DFT-PBEsol predicts that the RaCa2As2 (10-11) surface (space group P-3m1) (film thickness 11.2 Å) has an ionization potential of 3.2 eV.
DFT-PBEsol gives the (100) surface of CoNi3 (space group Imm2) (3.7 Å film) a magnetization M of 1.0 μB per atom.
hybrid DFT (HSE06) gives an As_Si center (site 3 of 3) in PtPdSi (space group Pm) (site fraction 1/12) an electronic density of states near the Fermi level (within about 0.4 eV) of 0.133 states/eV per atom.
DFT-PBEsol predicts that TiCo4Ge6 (space group I-42m) has a lowest optical phonon frequency at Γ (imaginary shown as negative) of 86.40 cm^-1.
DFT (r2SCAN) gives Mg15Co (space group P-6m2) (remark: doubtful: the run may have ended in a false, metastable or unconverged electronic or spin state) an electronic density of states near the Fermi level (within about 0.4 eV) of 0.405 states/eV per atom, a spin polarization near the Fermi level of -19.59 % and a largest atomic spin magnetic moment of 1.822 Bohr magnetons.
rVV10 predicts that a 2D form of Y2CI2 (space group R-3m) (number of layers: 1) has a calculated VBM–CBM gap of 0.5 eV.
PET-OMat-S (machine-learned potential) predicts that an I_Br center in Cs2OsCl5Br (space group I4mm) (site fraction 1/4) has a substitutional energy of 0.6 eV.
DFT-PBEsol gives AgPS (space group Pnma) a θ_D from the mean sound velocity of 260.2 K.